BaOsAsO6 (space group P312, #149) by r2SCAN+rVV10 (remark: not the ground state) -> formation energy from the elements -1.8 eV per atom
W3Te (space group Pm-3n, #223) by MS-PBEl -> formation energy from the elements 0.8 eV per atom
Ba4BiSb3O10 (space group P1, #1) by r2SCAN meta-GGA -> formation energy from the elements -2.2 eV per atom
Zr3S5Te (space group P3m1, #156) by optPBE-vdW -> formation energy from the elements -1.6 eV per atom
RbCs2TeH (space group P4/mmm, #123) by r2SCAN meta-GGA -> formation energy from the elements -0.8 eV per atom
InGaSe2 (space group C2/c) by HSE06 hybrid DFT -> formation energy from the elements -0.6 eV per atom
SnPbGe2 (space group P3m1, #156) by rev-vdW-DF2 -> formation energy from the elements 0.2 eV per atom
Li2PbGeS4 (space group I-42m, #121) by DFT-LDA (remark: doubtful: it includes the strain energy of another functional's geometry) -> formation energy from the elements -0.9 eV per atom
Hf3TiCN3 (space group P4/mmm, #123) by HSE06 hybrid DFT -> formation energy from the elements -1.6 eV per atom
Mg2Cd3SeS4 (space group Cm) by optPBE-vdW -> formation energy from the elements -1.0 eV per atom
CsMgAgS2 (space group Cmme, #67) by DFT-LDA (remark: doubtful: it includes the strain energy of another functional's geometry) -> formation energy from the elements -1.1 eV per atom
Si6CSn2Ge3 (space group C2, #5) by N12 (remark: doubtful: it includes the strain energy of another functional's geometry) -> formation energy from the elements 0.2 eV per atom
ScHfN2 (space group R-3m, #166) by HSE06 hybrid DFT (remark: doubtful: it includes the strain energy of another functional's geometry) -> formation energy from the elements -2.0 eV per atom
BaGe2Br6 (space group C2/m, #12) by DFT-LDA (remark: doubtful: it includes the strain energy of another functional's geometry) -> formation energy from the elements -1.3 eV per atom
BeZn3S4 (space group P-43m, #215) by PET-OMat-S (machine-learned potential) -> formation energy from the elements -0.9 eV per atom
MgScCu2 (space group Fm-3m, #225) by DFT (PBEsol) -> formation energy from the elements -0.2 eV per atom